Simulation summary

## amorphous In-Ga-Zn oxide (In:Ga:Zn = 2:1:2), O atom (bonded to 2 In, 1 Ga and 1 Zn; 2.30 Å from the defect) at an O vacancy (charge +2; the missing O was bonded to 2 In, 1 Ga and 1 Zn; nearest metals Zn at 1.9 Å, Ga at 2.0 Å, In at 2.4 Å, In at 2.6 Å and Ga at 3.3 Å)
HSE06 on r²SCAN geometries results
remark: such values missed their lab check; a learned potential made the glass
NQCC C_Q for ¹⁷O: -2.72 MHz

## amorphous InGaZnO4 (cooled at 270 K/ps), O atom (bonded to 2 In, 1 Ga and 1 Zn; 3.38 Å from the defect) at an O vacancy (charge +2; the missing O was bonded to 1 In, 1 Ga and 1 Zn; nearest metals Zn at 2.1 Å, In at 2.5 Å, Ga at 3.0 Å, Ga at 3.1 Å and Ga at 3.5 Å)
r²SCAN results
remark: such values missed their lab check; a learned potential made the glass
NQCC C_Q for ¹⁷O: -3.55 MHz
asymmetry parameter η of the electric field gradient tensor: 0.46

## non-crystalline In–Ga–Zn oxide with [In]:[Ga]:[Zn] = 1:3:6, O atom (bonded to 3 Zn; 2.79 Å from the defect) at an O vacancy holding one H (charge +1; as H on metal; the missing O was bonded to 1 Ga and 3 Zn; nearest metals Ga at 1.7 Å, Zn at 2.1 Å, Zn at 2.4 Å, Zn at 2.8 Å and Zn at 3.3 Å)
HSE06 on r²SCAN geometries results
remark: such values missed their lab check; a learned potential made the glass
NQCC C_Q for ¹⁷O: 4.52 MHz

## non-crystalline In–Ga–Zn oxide with [In]:[Ga]:[Zn] = 10:1:1, O atom (bonded to 4 In; to 3 In without the defect; 2.66 Å from the defect) at interstitial H (charge -1; as H on metal; nearest metals In at 1.8 Å, In at 2.1 Å, In at 2.8 Å, In at 2.8 Å and In at 2.8 Å)
r²SCAN results
remark: such values missed their lab check; a learned potential made the glass; usually not the lowest form at this charge
NQCC C_Q for ¹⁷O: 2.85 MHz
asymmetry parameter η of the electric field gradient tensor: 0.43

## non-crystalline In–Ga–Zn oxide with [In]:[Ga]:[Zn] = 1:2:1, O atom (bonded to 2 In and 1 Ga; 3.67 Å from the defect) at an O vacancy (charge +2; the missing O was bonded to 1 In and 2 Ga; nearest metals Ga at 2.1 Å, In at 2.4 Å, Ga at 2.5 Å, Ga at 3.2 Å and Ga at 3.4 Å)
LAK on r²SCAN geometries results
remark: such values missed their lab check; a learned potential made the glass
NQCC C_Q for ¹⁷O: 3.50 MHz

## am-In2O3, O atom (bonded to 3 In; 2.87 Å from the defect) at an O vacancy (charge +2; the missing O was bonded to 3 In; nearest metals In at 2.2 Å, In at 2.4 Å, In at 2.6 Å, In at 3.2 Å and In at 3.6 Å)
HSE06 on r²SCAN geometries results
remark: such values missed their lab check; a learned potential made the glass
NQCC C_Q for ¹⁷O: 5.56 MHz

## non-crystalline In–Ga–Zn oxide with [In]:[Ga]:[Zn] = 1:1:2, O atom (bonded to 1 Ga and 2 Zn; 2.89 Å from the defect) at interstitial H (charge +1; as a hydroxyl; nearest metals Ga at 2.4 Å, Zn at 2.5 Å, Ga at 3.2 Å, In at 3.3 Å and In at 3.6 Å)
HSE06 on r²SCAN geometries results
remark: such values missed their lab check; a learned potential made the glass
NQCC C_Q for ¹⁷O: 4.94 MHz

## non-crystalline In–Ga–Zn oxide with [In]:[Ga]:[Zn] = 3:1:1, O atom (bonded to 3 In and 1 Zn; 2.69 Å from the defect) at an O vacancy (charge +2; the missing O was bonded to 3 In and 1 Ga; nearest metals Ga at 2.1 Å, In at 2.5 Å, In at 2.5 Å, In at 2.7 Å and In at 3.3 Å)
HSE06 on r²SCAN geometries results
remark: such values missed their lab check; a learned potential made the glass
NQCC C_Q for ¹⁷O: -3.56 MHz